Calculated properties

Formula  Space group  System  Functional  Remark  Result
2H-WS2  P63/mmc  Ta on W's site next to a vacancy of W, 2H polytype, at the measured lattice, charge -1  r²SCAN  -  Bader charge on a single S atom at 3.7 Å from the defect centre, the higher of 2 distinct values there -0.61 e; 2-atom average QTAIM charge for the lower-valued of 2 kinds of W site 4.2 Å from the defect centre 1.33 e; mean Bader charge on the 2 W atoms in the higher-valued of 2 groups at 4.2 Å from the defect centre 1.46 e; QTAIM charge of a single W atom 4.7 Å away from the defect centre 1.46 e
AuAl2  Fm-3m  S migration by the interstitial mechanism, at rest S takes a site of Au and pushes that atom out, at the highest saddle for diffusion in three dimensions, S next to 2 Al and 2 Au, host Al displaced off the lattice sites  r²SCAN  -  net Bader charge of sulfur -1.25 e; Bader atomic volume of sulfur 22.4 Å^3
monoclinic HfO2  P21/c  Ca on Hf's site next to S on O's site, charge -2, on the O site with 3 Hf at 2.04 to 2.14 Å, atom: S with 4 Hf at 2.37 to 3.13 Å, 8 O at 2.66 to 3.04 Å and 1 Ca at 2.70 Å, part of the defect  r²SCAN  -  net Bader charge on S in the ground state -1.16 e
Al3Ru2  I4/mmm  S bound to the Ru vacancy, S coordination: 4 Ru + 5 Al, one Al atom shifted from Al site to Ru site  r²SCAN  -  net Bader charge of sulfur -0.88 e; Bader atomic volume of sulfur 15.3 Å^3
Ge(100)-(2×1), with one SH and one H on each dimer, and every SH on the same side of the row  -  surface S atom (bonded to Ge, and to Mo of the adsorbate; 0.1 Å above the adsorbate-free surface's top heavy atom) beside the adsorbed product of the step S-H* + MoO2Cl2 → S-MoO2Cl* + HCl, coverage 0.78 per nm²  r2SCAN on r2SCAN+rVV10 geometries  the product may have lower forms; less sure, as electrons probably drifted into a level that the hole pulls down  net Bader charge of the core-ionized sulfur atom, core-hole charge included -0.44 e